Calculated properties

Calculations on CH3CH(CH3)NCHCNCH(CH3)CH3 adsorbed on (100)-oriented CoSi with Co/Si termination after predeposition of 12.8 Si atoms/nm² (supercell area of 1.56 nm²) with rev-vdW-DF2 yield a shortest N–Si bond length between adsorbate and surface of 1.79 angstrom, a shortest C–Si bond length between adsorbate and surface of 1.90 angstrom, a max. C-C bond length (adsorbate) of 1.53 angstrom and a longest intra-adsorbate C-N bond length of 1.47 angstrom.